{"compound": "cubic KTO", "lab value": "bulk modulus = 235 GPa (cubic perovskite, adiabatic)", "method": "DFT-PBEsol", "bulk modulus B [GPa]": 204}
{"compound": "Li₂RuBr₆", "space_group": "No. 162", "method": "rVV10", "bulk modulus B [GPa]": 20}
{"compound": "Sr₄Pd₈BiSb₃", "space_group": "No. 42", "method": "PET-OMat-S (machine-learned potential)", "bulk modulus B [GPa]": 45}
{"compound": "Mg₃Y₃Ir₂Au", "space_group": "No. 189", "method": "DFT-PBEsol", "bulk modulus B [GPa]": 93}
{"compound": "GaGe₂Bi", "space_group": "No. 122", "method": "PET-OMat-S (machine-learned potential)", "bulk modulus B [GPa]": 41}
{"compound": "Na₄Cd₄As₃P", "space_group": "No. 215", "method": "PET-MAD-S 1.6 (machine-learned potential)", "bulk modulus B [GPa]": 45}
{"compound": "MgZn₂Al₃Sb₃Te₃", "space_group": "No. 8", "method": "DFT-PBEsol", "bulk modulus B [GPa]": 49}
{"compound": "Ta₂Pt₂AlIn", "space_group": "No. 115", "method": "DFT-r2SCAN", "bulk modulus B [GPa]": 182}
{"compound": "MnIr₅", "space_group": "No. 65", "method": "DFT-PBEsol", "bulk modulus B [GPa]": 341}
{"compound": "HfZrW₂Ag₂", "space_group": "No. 74", "method": "PET-OMat-S (machine-learned potential)", "bulk modulus B [GPa]": 148}
{"compound": "Ba₂AgAuAs₂", "space_group": "No. 187", "method": "PET-OMat-S (machine-learned potential)", "bulk modulus B [GPa]": 49}
{"compound": "LaMoN2", "space_group": "P4/mmm", "method": "DFT-r2SCAN", "bulk modulus B [GPa]": 191}
{"compound": "Ba₅Ga₂Al₃Sn", "space_group": "No. 187", "method": "DFT-PBEsol", "bulk modulus B [GPa]": 35}
{"compound": "Ca₃PbGe₂O₈", "space_group": "No. 5", "method": "DFT-r2SCAN", "bulk modulus B [GPa]": 95}
{"compound": "BaSrIr₂Rh₄In₈", "space_group": "No. 10", "method": "DFT-PBEsol", "bulk modulus B [GPa]": 77}
{"compound": "La2OSe2", "space_group": "Cmcm", "method": "SevenNet-l3i5+D3(BJ) (machine-learned potential)", "bulk modulus B [GPa]": 73}
{"compound": "ScPtAg", "space_group": "No. 129", "method": "DFT-PBEsol", "bulk modulus B [GPa]": 122}
{"compound": "Tl₂SeBr₆", "space_group": "No. 87", "method": "DFT-PBEsol", "bulk modulus B [GPa]": 19}
{"compound": "MgSc3In2", "space_group": "P-3m1", "method": "DFT-PBEsol", "bulk modulus B [GPa]": 68}
{"compound": "BaCaNi₄Ge₂", "space_group": "No. 187", "method": "PET-OMat-S (machine-learned potential)", "bulk modulus B [GPa]": 68}
{"compound": "Zr₂ScPt₃Zn₃", "space_group": "No. 38", "method": "PET-OMAD-S (machine-learned potential)", "bulk modulus B [GPa]": 141}
{"compound": "Zr₅TiZn₄", "space_group": "No. 123", "method": "PET-OMAD-S (machine-learned potential)", "remark": "doubtful: it relaxed to a cell whose proportions differ from the given one's by over 8%", "bulk modulus B [GPa]": 102}
{"compound": "Sc₃IrO", "space_group": "No. 167", "method": "DFT-PBEsol", "bulk modulus B [GPa]": 135}
{"compound": "Sr₂Ca₄La", "space_group": "No. 156", "method": "DFT-PBEsol", "bulk modulus B [GPa]": 17}
{"compound": "BaZn₂Ge₂O₇", "space_group": "No. 63", "method": "MACE-MPA-0 (machine-learned potential)", "bulk modulus B [GPa]": 81}
{"compound": "Y2O3", "space_group": "C2/m", "lab value": "Y2O3 (Ia-3): bulk modulus = 145 GPa", "method": "DFT-PBEsol", "bulk modulus B [GPa]": 151}
{"compound": "Zr₂V₂Cu₃AgGa₈", "space_group": "No. 42", "method": "MACE-MPA-0 (machine-learned potential)", "bulk modulus B [GPa]": 101}
{"compound": "TiNi₄", "space_group": "No. 87", "method": "MACE-MPA-0 (machine-learned potential)", "bulk modulus B [GPa]": 170}
{"compound": "Co₂Pt₂Cu₃", "space_group": "No. 12", "method": "PET-OMat-S (machine-learned potential)", "bulk modulus B [GPa]": 173}
{"compound": "Hf₂IrSi₂", "space_group": "No. 127", "method": "DFT-PBEsol", "bulk modulus B [GPa]": 199}
{"compound": "Si8Ge3C3Sn2", "space_group": "Pm", "method": "PET-OMat-S (machine-learned potential)", "bulk modulus B [GPa]": 90}
{"compound": "Ti2FePdSb2", "space_group": "I-42d", "method": "MACE-MPA-0 (machine-learned potential)", "bulk modulus B [GPa]": 141}